DFT results

optB88-vdW on rev-vdW-DF2 geometries gives an ordered monolayer of the carboxylic acid C7H5F9O2 (R-COOH → RCOO* + H*, R = 1H,1H,2H,2H-perfluorohexyl, H* on a surface anion) on clean rutile TiO2(110) slab (remark: not checked against measurements; sensitive to the slab's thickness; a small difference, which magnifies errors; at one density or more, protons moved, so the layer isn't quite the equation's product) an energy change per molecule added on taking the packing density from 2.61 to 3.49 per nm² (negative if energy is released) of -1.5 eV.

rev-vdW-DF2 gives an ordered monolayer of the phosphonic acid C4H11O3P (R-PO(OH)2 → RPO3H* + H*, R = butyl, H* on a surface anion) on clean rutile GeO2(110) slab (remark: not checked against measurements; sensitive to the slab's thickness; a small difference, which magnifies errors; at one density or more, a proton has passed between the heads, so the equation gives their average form) an energy change per molecule added on taking the packing density from 2.80 to 3.74 per nm² (negative if energy is released) of -1.5 eV.

rev-vdW-DF2 gives an ordered monolayer of the thiol C4H10S (R-SH → RS* + ½ H2, R = butyl) on bare θ-TaN(0001), ending in Ta (remark: not checked against measurements; the uncoated surface has a lower, rebuilt form; a small difference, which magnifies errors) an energy change per molecule added on taking the packing density from 3.84 to 4.48 per nm² (negative if energy is released) of -3.4 eV and an energy change per molecule added on taking the packing density from 4.48 to 5.38 per nm² (negative if energy is released) of -1.3 eV.

BEEF-vdW on rev-vdW-DF2 geometries gives an ordered monolayer of the alkene C8H7F9 (Si-H* + R-CH=CH2 → Si-CH2CH2R*, R = 1H,1H,2H,2H-perfluorohexyl) on Si(111), with one H on each top Si atom (remark: not checked against measurements; a small difference, which magnifies errors) an energy change per molecule added on taking the packing density from 2.23 to 2.61 per nm² (negative if energy is released) of -1.4 eV and an energy change per molecule added on taking the packing density from 2.61 to 3.13 per nm² (negative if energy is released) of -1.7 eV.

rev-vdW-DF2 predicts that an ordered monolayer of the amine C18H39N (R-NH2 → RNH2*, R = octadecyl) on unmodified copper (110) (remark: not checked against measurements; a thicker slab binds a little more weakly; a small difference, which magnifies errors) has an energy change per molecule added on taking the packing density from 3.72 to 4.46 per nm² (negative if energy is released) of -2.3 eV and an energy change per molecule added on taking the packing density from 4.46 to 5.58 per nm² (negative if energy is released) of -1.6 eV.

BEEF-vdW on rev-vdW-DF2 geometries gives an ordered monolayer of the carboxylic acid C7HF5O2 (R-COOH → RCOO* + ½ H2, R = pentafluorophenyl) on unmodified silver (111) (remark: not checked against measurements; a small difference, which magnifies errors) an energy change per molecule added on taking the packing density from 2.78 to 3.47 per nm² (negative if energy is released) of -0.9 eV and an energy change per molecule added on taking the packing density from 3.47 to 3.97 per nm² (negative if energy is released) of -0.3 eV.

r2SCAN+rVV10 on rev-vdW-DF2 geometries gives an ordered monolayer of the phosphonic acid C6H6F9O3P (R-PO(OH)2 → RPO3H* + ½ H2, R = 1H,1H,2H,2H-perfluorohexyl) on unmodified gold (111) (remark: not checked against measurements; without the herringbone reconstruction; a small difference, which magnifies errors) an energy change per molecule added on taking the packing density from 2.29 to 2.75 per nm² (negative if energy is released) of -0.9 eV and an energy change per molecule added on taking the packing density from 2.75 to 3.43 per nm² (negative if energy is released) of -1.2 eV.

rev-vdW-DF2 gives an ordered monolayer of the carboxylic acid C5H10O2 (R-COOH → RCOO* + ½ H2, R = butyl) on bare CoSi2(111), ending in a Si-Co-Si trilayer (remark: not checked against measurements; a small difference, which magnifies errors) an energy change per molecule added on taking the packing density from 3.28 to 4.10 per nm² (negative if energy is released) of -2.3 eV.

BEEF-vdW on rev-vdW-DF2 geometries gives an ordered monolayer of the amine C8H19N (R-NH2 → RNH2*, R = octyl) on bare tetragonal SrTiO3(001), TiO2-ended (remark: not checked against measurements; a small difference, which magnifies errors) an energy change per molecule added on taking the packing density from 3.30 to 4.95 per nm² (negative if energy is released) of -0.9 eV.

BEEF-vdW on rev-vdW-DF2 geometries gives an ordered monolayer of the phosphonic acid C12H27O3P (R-PO(OH)2 → RPO3H* + H*, R = dodecyl, H* on a surface anion) on clean hexagonal La2O3(0001) (remark: not checked against measurements; a small difference, which magnifies errors; at one density or more, protons moved, so the layer isn't quite the equation's product; at one density or more, includes a rearrangement of the surface) an energy change per molecule added on taking the packing density from 2.99 to 3.74 per nm² (negative if energy is released) of -3.0 eV and an energy change per molecule added on taking the packing density from 3.74 to 4.99 per nm² (negative if energy is released) of 2.0 eV.

r2SCAN+rVV10 on rev-vdW-DF2 geometries gives an ordered monolayer of the sulfonic acid C6H6O3S (R-SO3H → RSO3* + H*, R = phenyl, H* on a surface anion) on bare α-Al2O3(1-102) (remark: not checked against measurements; a small difference, which magnifies errors) an energy change per molecule added on taking the packing density from 2.74 to 4.11 per nm² (negative if energy is released) of -4.0 eV.

optB88-vdW on rev-vdW-DF2 geometries predicts that an ordered monolayer of the aminosilane C22H49NSi (O-H* + R-SiMe2(NMe2) → O-SiMe2R* + HNMe2, R = octadecyl) on OH-terminated α-quartz SiO2(0001) with 9.7 geminal OH groups per nm² (remark: not checked against measurements; a small difference, which magnifies errors) has an energy change per molecule added on taking the packing density from 2.44 to 3.25 per nm² (negative if energy is released) of -1.6 eV.

BEEF-vdW on rev-vdW-DF2 geometries predicts that an ordered monolayer of the carboxylic acid C11H5F17O2 (R-COOH → RCOO* + ½ H2, R = 1H,1H,2H,2H-perfluorodecyl) on unmodified platinum (111) (remark: not checked against measurements; a small difference, which magnifies errors) has an energy change per molecule added on taking the packing density from 2.50 to 3.00 per nm² (negative if energy is released) of -0.7 eV and an energy change per molecule added on taking the packing density from 3.00 to 3.75 per nm² (negative if energy is released) of -0.3 eV.

BEEF-vdW on rev-vdW-DF2 geometries predicts that an ordered monolayer of the sulfonic acid C8H18O3S (R-SO3H → RSO3* + ½ H2, R = octyl) on bare Al(111) (remark: not checked against measurements; a thicker slab binds a little more weakly; a small difference, which magnifies errors) has an energy change per molecule added on taking the packing density from 3.63 to 4.15 per nm² (negative if energy is released) of -2.0 eV and an energy change per molecule added on taking the packing density from 4.15 to 4.84 per nm² (negative if energy is released) of -0.4 eV.

rev-vdW-DF2 predicts that an ordered monolayer of the thiol C4H10S (R-SH → RS* + H*, R = butyl, H* on a surface anion) on bare RuO2(110) (remark: not checked against measurements; r2SCAN+rVV10's magnetism here may be an artefact; a small difference, which magnifies errors; at one density or more, without spin, though the layer may be magnetic) has an energy change per molecule added on taking the packing density from 2.55 to 3.40 per nm² (negative if energy is released) of -1.5 eV and an energy change per molecule added on taking the packing density from 3.40 to 5.10 per nm² (negative if energy is released) of -1.7 eV.